Calculated properties

1. ferroelectric orthorhombic hafnium oxide, Cu-for-Hf substitution (Cu$_{Hf}$): r²SCAN d$_{NN}$(Cu–O) at q = -1 1.97 Å, off-center displacement of Cu (charge state -1) 0.30 Å, d$_{NN}$(Cu–O) at q = -3 1.90 Å, off-center displacement of Cu (charge state -3) 0.97 Å
2. 2H-molybdenum ditelluride [P6$_3$/mmc, No. 194], B-for-Te substitution (B$_{Te}$): G0W0 from r2SCAN + r2SCAN+rVV10 relaxation energies (remark: not converged with the cell's size; not checked against measurements) (0/1−) defect level above the top of the valence band 0.32 eV
3. amorphous In-Ga-Zn oxide (In:Ga:Zn = 4:2:3), Ga atom (neighbours O at 1.82, 1.84 and 1.86 Å; nearest metal Zn at 2.81 Å; 1.65 Å from the defect) with the most spin in its sphere at an O vacancy (charge +1; the missing O was bonded to 1 In, 1 Ga and 1 Zn; nearest metals Ga at 1.7 Å, In at 2.0 Å, Zn at 2.3 Å, In at 3.2 Å and Zn at 3.4 Å): LAK on r2SCAN geometries (remark: a learned potential made the glass; this form is never the stable one in HSE06) N$_s$↑ − N$_s$↓ in the atom's PAW sphere 0.059 electrons, p component of the local spin magnetization in the PAW sphere 0.090 electrons, atomic d spin population ρ$_d$ within the PAW radius 0.008 electrons
4. MoOF3 adsorbed on Mo(110): r2SCAN+rVV10//rev-vdW-DF2 (remark: the same calculation in rev-vdW-DF2 missed its lab check on binding energies) harmonic Gibbs free energy of adsorption at 10 Pa and 200 °C -3.03 eV, harmonic Gibbs free energy of adsorption at 10 Pa and 300 °C -2.72 eV, harmonic Gibbs free energy of adsorption at 10 Pa and 400 °C -2.42 eV
5. a-In–Ga–Zn–O with cation ratio In:Ga:Zn = 3:1:2, O atom (bonded to 4 Zn; 2.66 Å from the defect) at interstitial H (charge -1; as H on metal; nearest metals Ga at 1.6 Å, Zn at 2.1 Å, In at 3.1 Å, Zn at 3.2 Å and In at 3.3 Å): HSE06 on r2SCAN geometries (remark: such values missed their lab check; a learned potential made the glass; usually not the lowest form at this charge; includes a lasting rearrangement of the glass) C_Q(¹⁷O) -0.96 MHz
6. the aqueous cleavage of the Si-N bond of SiF3-NH2 (a cluster model of silicon nitride) by HF, 3 further explicit waters, etchant at 1 mol/L, associative path: ωB97M-V/SMD//B3LYP-D4 (remark: this method missed its lab check) ΔE(IM3, adduct) relative to separated reactants -154.8 kJ mol⁻¹, electronic energy of the fourth transition state relative to the separated reactants (Si-N breaks and 3 H transfers) -71.3 kJ/mol, electronic energy of the post-reactive complex measured from the reactants at infinite separation -159.9 kJ mol⁻¹
7. W-doped polar orthorhombic (Pca2_1) HfO$_2$ with W on 12.5% of the cation sites and compensating vacancies on 6.25% of the cation sites, σ = 0, one Hf$_{26}$W$_4$O$_{64}$ SQS supercell, coherent polarization reversal with polar/spacer layer exchange: r²SCAN (remark: not checked against measurements) switching barrier E$_b$ 13.3 meV per formula unit, energy offset of the reversed-polarization state from the starting state, without dopant migration 2.3 meV per formula unit, ferroelectric polarization P$_s$ along c, half of the total reversal 2P_s 38.5 μC/cm2
8. yttrium monosilicide (YSi) [Cmcm, No. 63], Si_Y-V_Y pair: RPBE + transition-state theory with r2SCAN vibrations (remark: the same calculation in r2SCAN missed its lab check on diffusion in compounds; a lower path may exist) base-10 logarithm of the b-axis defect diffusivity in cm²/s at 300 °C -15.6
9. the gas-phase reaction TeH(OEt) → TeH2 + MeCHO: transition-state theory on PBE0-D3(BJ) (remark: not checked against measurements) log10 of the high-pressure-limit rate constant in s⁻¹ at 200 °C -13.4, log10 of the high-pressure-limit rate constant in s⁻¹ at 300 °C -8.7, log10 of the high-pressure-limit rate constant in s⁻¹ at 400 °C -5.4
10. intermediate formed when RuCl2(CO)3 undergoes gas-phase ligand exchange with BH3 to yield RuHCl(CO)3 and BH2Cl, singlet, with both the old and the new bonds: ωB97X-D3(BJ) separation of the boron and chlorine atoms between which the reaction forms a bond 1.90 Å, B-Cl MBO (bond formed on reaction) 0.81
11. α-Al2O3 [R-3c], vacancy of Al next to interstitial H, in its lowest form at each charge: HSE06 (remark: the spin is unsure; the supercell may bias an open shell's anisotropy; not checked against measurements) CTL (0/-1) referenced to the valence band edge, cell volume changed hydrostatically by -1.5% 1.374 eV, CTL (0/-1) referenced to the valence band edge, cell volume changed hydrostatically by +1.5% 1.364 eV, (0/-1) charge transition level above the VBM at -2% biaxial strain in the (001) plane 1.335 eV, (0/-1) charge transition level above the VBM at +2% biaxial strain in the (001) plane 1.212 eV, ε(0/-1) − E$_{VBM}$ for the lowest-energy orientation under [100] uniaxial stress at -1% strain 1.362 eV, ε(0/-1) − E$_{VBM}$ for the lowest-energy orientation under [100] uniaxial stress at +1% strain 1.339 eV
12. gas-phase EI fragmentation AsH$_2$Cl + e⁻ → [AsH$_2$]⁺ + Cl + 2e⁻: ωB97M-V//ωB97X-D3(BJ) (remark: not checked against measurements) minimum energy thermochemically required for the reaction at 0 K 12.44 eV